DFT results

According to G0W0 from r²SCAN, before the exciton, Na2TaNbO6 (R3) has a computed G₀W₀ quasiparticle gap (excitonic effects neglected) of 6.57 eV.
At the r2SCAN meta-GGA level, U2Ni3Si6 (Cmmm) shows a theoretical density of 8.07 g/cm³, an E_hull (compound itself excluded from the hull) of -10 meV atom⁻¹, an E_coh per atom of 5.40 eV/atom and a total DOS at the Fermi energy of 0.47 per eV per atom.
According to r2SCAN meta-GGA, tetragonal MgTi2O4 has a maximum magnetic moment on an individual atom of 0.66 μB, a saturation magnetic polarisation J_s of 0.00 T and a min(E_non-FM) − E_FM of -9.5 meV per magnetic atom.
At the DFT (PBE) level, ZrCoSi (Pnma) shows a net spin moment of 0.0 μB/atom.
At the r2SCAN meta-GGA level, NaZnH3 (C2/c) shows a theoretical density of 2.52 g/cm³, an E_hull (compound itself excluded from the hull) of 12 meV atom⁻¹ and an E_coh per atom of 2.07 eV/atom.
According to r2SCAN meta-GGA, Na7Bi3O10 (C2) has a mean atomic volume of 13 Å³ per atom.
At the HSE06 hybrid DFT level, KSbTeSe (Pm) shows a computed E_g of 0.7 eV.
In experiments on Cu2FeSiS4 (Pmn21), the density is 3.85 g/cm³ (orthorhombic, calculated from X-ray cell). At the r2SCAN meta-GGA level, wurtz-stannite Cu2FeSiS4 shows a theoretical density of 3.94 g/cm³, an E_hull (compound itself excluded from the hull) of -11 meV atom⁻¹ and an E_coh per atom of 4.19 eV/atom.
At the DFT (PBE) level, CrVWO6 (P-31c) shows a heat of formation of -2.1 eV/atom.
In the lab, ZnS (phase not stated) shows a density of 4.11 g/cm³. In the lab, ZnS (sphalerite, F-43m) shows a cohesive energy of 3.17 eV per atom. At the r2SCAN meta-GGA level, 10H-ZnS (P63mc) shows a theoretical density of 4.13 g/cm³, an E_hull (compound itself excluded from the hull) of -599 meV atom⁻¹ and an E_coh per atom of 3.19 eV/atom.
At the r²SCAN+rVV10 level, TlSbTe2 (R-3m) shows a shear modulus of 22 GPa and a modulus of elasticity of 54 GPa.
At the r2SCAN meta-GGA level, BaAl2 (P63/mmc) shows a heat of formation of -0.2 eV/atom.
At the r2SCAN meta-GGA level, Ca2FeIrO6 (P21/c) shows a computed E_g of 0.0 eV.
At the r2SCAN meta-GGA level, CoBeB (P-62m) shows a net spin moment of 0.0 μB/atom.
According to HSE06 hybrid DFT, ThZrO4 (C2/c) has a net spin moment of 0.0 μB/atom.
At the DFT (PBE) level, HfTa2V6 (I41/amd) shows a shear modulus of 20 GPa and a modulus of elasticity of 57 GPa.